Simulation summary

PET-OMAD-S (machine-learned potential) gives Be₂SeTe [I4̄2d, #122] a volume of 19.4 Å³ per atom. PET-OMat-S (machine-learned potential) gives LaPtNiSi [R3m] a volume of 19.1 Å³ per atom. r2SCAN gives ZnNiP [I4/mmm, #139] a volume of 13.0 Å³ per atom. B3LYP predicts that Sn2SeTe [Pmm2] (remark: doubtful: it relaxed to a cell whose proportions differ from the given one's by over 8%) has a volume of 34.3 Å³ per atom. r2SCAN+D4 predicts that AgAlSiS4 [I-4] (+0.5% biaxial strain in the (001) plane) has a volume of 21.8 Å³ per atom. BEEF-vdW gives NaScCu₂Cl₆ [R3̄, #148] a volume of 24.3 Å³ per atom. MS0 gives MgY₂Al [Immm, #71] a volume of 24.8 Å³ per atom. LDA gives ZnGa₂SeSTe₂ [P1, #1] (ε_biax = -2% in the (100) plane) a volume of 24.6 Å³ per atom.